Calculated properties

At the HSE06 level, La on Zr's site next to interstitial H in ZrSiO4 in I41/amd (in its lowest form at each charge) (remark: not checked against measurements) shows an algebraically smallest eigenvalue of Pij, the elastic dipole tensor, in the 0 charge state (positive if the crystal expands) of 22.9 eV, a median of the three elastic dipole tensor eigenvalues for the defect with charge 0 (positive when the crystal tends to expand) of 26.1 eV and a largest principal value of the elastic dipole tensor in charge state 0 (positive for lattice expansion) of 30.5 eV.
According to PBEsol ΔSCF on HSE06 geometries, an O atom (bonded to 3 Al at 1.71 to 1.84 Å; 2.3 Å from the defect's centre; 2.8 Å into the amorphous Al2O3 from the interface) at an O vacancy (charge +2; 2.6 Å into the amorphous Al2O3 from the interface) in a stack of amorphous Al2O3 on amorphous SiO2 (remark: atoms' shifts narrowly missed their lab check; one small model of the interface) has a core-hole screening part of the oxygen 1s XPS peak shift from the mean position inside the defect-free amorphous Al2O3 layer of -0.08 eV.
According to HSE06 ΔSCF on r²SCAN+rVV10 geometries, an O atom (in a molecule with no bond to the surface; bonded to H and C; donating an H bond to O) of intact adsorbed EtCOOH on hydroxylated α-Al2O3(0001) termination with 15.3 μ-OH/nm² (adsorbate coverage of 0.73 per nm²) has a binding energy Eb of the oxygen 1s level with respect to the vacuum level of the surface without adsorbates (calibrated to one measured line) of 537.50 eV and an O 1s core-level shift with respect to the substrate line of 3.34 eV.
According to PBEsol, the band of the O-H stretch of hydrogen-bonded OH bonded to two Hf (one mode per cell) at the reacting site before the step O-H* + GaEt3 → O-GaEt2* + C2H6 on hydroxylated (-111) surface of monoclinic HfO2 with 2.3 terminal OH/nm² and 2.3 bridging OH/nm² (in-plane cell area of 1.3 nm²) has an average length of the stretching bonds of 1.030 Å.